Computed values

Calculations on ferroelectric LiTaO3 [R3c] with HSE06 yield a calculated direct band gap of 5.49 eV. Experimentally, it has a smallest direct gap of 4.9 eV (298 K).
Calculations on potassium ditungstate (K2W2O7) [P21/c, #14] with DD-r2SCANH with spin-orbit coupling yield an Eg^dir − Eg (DD-r2SCANH) of 0.63 eV.
With BEEF-vdW, on RPBE's structures, we obtain for a (102)-oriented MnCoAl2 surface [P4/mmm, #123] an energy of adsorption Ead of hydrogen at the BEEF-vdW level of -0.49 eV, an energy of adsorption Ead of sulfur at the BEEF-vdW level of -2.12 eV and a hydrogen adsorption energy minus sulfur adsorption energy with the BEEF-vdW functional of 1.63 eV.
Calculations on Ge(TeO3)2 [P21/c] with r2SCAN yield a shear modulus of 25 GPa and a tensile modulus of 62 GPa.
With r2SCAN, we obtain for the (001) surface of Ba6Ga2O [P21/c] a surface energy per unit area of 0.43 J m-2.
With r2SCAN, we obtain for a (110)-oriented Hf5Se4 surface [I4/m, #87] a surface energy per unit area of 0.66 J m-2.
With r2SCAN, we obtain for Sr3Fe2O5 [Immm] a total magnetic moment per atom of 0.00 μB/atom.
With r2SCAN+rVV10, we obtain for CaPtZn [Pnma, #62] a total magnetic moment per atom of 0.00 μB/atom.
With PBEsol, we obtain for the (10-11) surface of La6Ir2Cu [P-31m] an electron work function of 2.79 eV.
With RPBE, we obtain for a (010)-oriented ScZr2N3 surface [Immm, #71] a CO adsorption energy (RPBE) of -0.44 eV.
With r2SCAN+rVV10, we obtain for half-Heusler ScRhTe a total magnetic moment per atom of 0.00 μB/atom.
With r2SCAN, we obtain for a dilute Hf solute in HfW15B16 [C2] a dopant solution energy of -1.65 eV, a dopant solution enthalpy ΔH_sol at the solid solubility limit of 0.53 eV, an impurity relaxation volume Ω_rel of 3.4 Å3 and a dopant–vacancy binding energy of -0.30 eV.